DFT results

formula; symmetry; functional; result
PbTh; I41/amd, #141; r2SCAN; "unscreened free-electron (Drude) plasma energy 4.49 eV; lowest principal unscreened plasma frequency 4.35 eV; position of the lowest plasmon resonance 13.59 eV; negative of the ratio of the real to the imaginary part of the permittivity at 633 nm 0.08; percentage of solar radiation absorbed by an opaque slab 38 %; visible light transmittance of a 10 nm film 21 %"
Mg3Ir4Al7; C2/m; r2SCAN; "unscreened free-electron (Drude) plasma energy 3.75 eV; lowest principal unscreened plasma frequency 2.29 eV; position of the lowest plasmon resonance 17.58 eV; negative of the ratio of the real to the imaginary part of the permittivity at 633 nm 0.10; percentage of solar radiation absorbed by an opaque slab 45 %; visible light transmittance of a 10 nm film 38 %"
Ag3Al8Ca3; Immm, #71; r2SCAN; "unscreened free-electron (Drude) plasma energy 4.10 eV; lowest principal unscreened plasma frequency 3.77 eV; position of the lowest plasmon resonance 12.81 eV; negative of the ratio of the real to the imaginary part of the permittivity at 633 nm 0.13; percentage of solar radiation absorbed by an opaque slab 38 %; visible light transmittance of a 10 nm film 18 %"
Al4Ru; Cm, #8; r2SCAN; "unscreened free-electron (Drude) plasma energy 2.93 eV; lowest principal unscreened plasma frequency 2.69 eV; position of the lowest plasmon resonance 18.54 eV; percentage of solar radiation absorbed by an opaque slab 47 %; visible light transmittance of a 10 nm film 21 %; width of the hyperbolic region 0.00 eV"
Sc2Pd9Ag; P4/mmm; r2SCAN; "unscreened free-electron (Drude) plasma energy 4.01 eV; lowest principal unscreened plasma frequency 3.46 eV; position of the lowest plasmon resonance 8.64 eV; percentage of solar radiation absorbed by an opaque slab 41 %; visible light transmittance of a 10 nm film 16 %; width of the hyperbolic region 0.00 eV"
CaGaPdSr; Amm2, #38; r2SCAN; "unscreened free-electron (Drude) plasma energy 4.11 eV; lowest principal unscreened plasma frequency 2.40 eV; position of the lowest plasmon resonance 7.10 eV; negative of the ratio of the real to the imaginary part of the permittivity at 633 nm 0.65; percentage of solar radiation absorbed by an opaque slab 38 %; visible light transmittance of a 10 nm film 38 %"
Al4Cu2HfSc; Amm2, #38; r2SCAN; "unscreened free-electron (Drude) plasma energy 3.38 eV; lowest principal unscreened plasma frequency 3.01 eV; position of the lowest plasmon resonance 15.61 eV; percentage of solar radiation absorbed by an opaque slab 44 %; visible light transmittance of a 10 nm film 22 %; width of the hyperbolic region 0.00 eV"
antiperovskite Co3InN; -; r2SCAN; "unscreened free-electron (Drude) plasma energy 2.87 eV; position of the lowest plasmon resonance 15.07 eV; percentage of solar radiation absorbed by an opaque slab 52 %; visible light transmittance of a 10 nm film 29 %; mean imaginary part of the interband dielectric function from 800 to 2500 nm 19"
AuPd5Sc6; Cmmm, #65; r2SCAN; "unscreened free-electron (Drude) plasma energy 6.20 eV; lowest principal unscreened plasma frequency 6.12 eV; position of the lowest plasmon resonance 11.06 eV; negative of the ratio of the real to the imaginary part of the permittivity at 633 nm 0.94; percentage of solar radiation absorbed by an opaque slab 37 %; visible light transmittance of a 10 nm film 61 %"
Lu2In; P63/mmc; r2SCAN; "unscreened free-electron (Drude) plasma energy 3.49 eV; lowest principal unscreened plasma frequency 3.07 eV; position of the lowest plasmon resonance 13.60 eV; negative of the ratio of the real to the imaginary part of the permittivity at 633 nm 0.47; percentage of solar radiation absorbed by an opaque slab 45 %; visible light transmittance of a 10 nm film 33 %"
Al5Ta4; I4/mmm, #139; r2SCAN; "unscreened free-electron (Drude) plasma energy 4.12 eV; lowest principal unscreened plasma frequency 3.47 eV; position of the lowest plasmon resonance 19.18 eV; percentage of solar radiation absorbed by an opaque slab 42 %; visible light transmittance of a 10 nm film 26 %; width of the hyperbolic region 0.00 eV"
Ag2GaRh; P4/mmm, #123; r2SCAN; "unscreened free-electron (Drude) plasma energy 4.55 eV; lowest principal unscreened plasma frequency 3.08 eV; negative of the ratio of the real to the imaginary part of the permittivity at 633 nm 0.21; percentage of solar radiation absorbed by an opaque slab 42 %; visible light transmittance of a 10 nm film 31 %; width of the hyperbolic region 0.00 eV"